Computed values

At the r2SCAN level, Sr₂C₂S (#12) shows a formation energy per atom of -1.06 eV per atom.